First-principles data

| Formula | Symmetry | Case | Functional | Result |
|---|---|---|---|---|
| wurtzite AlN | P63mc | S on N's site next to Sc on Al's site, charge 0, spin 1/2, about Cs symmetry | hybrid DFT (HSE06) | integrated spin density summed over all Al sites 0.23 electrons; integrated spin density summed over all N sites 0.16 electrons; integrated spin density summed over all S sites 0.07 electrons; integrated spin density summed over all Sc sites 0.54 electrons |
| corundum (alumina) | - | Y incorporated on the Al sublattice neighboring La incorporated on the Al sublattice, -1 charge state, S = 1/2, symmetry close to C1 | hybrid DFT (HSE06) | integrated spin density summed over all Al sites 0.09 electrons; integrated spin density summed over all La sites 0.23 electrons; integrated spin density summed over all O sites 0.38 electrons; integrated spin density summed over all Y sites 0.30 electrons |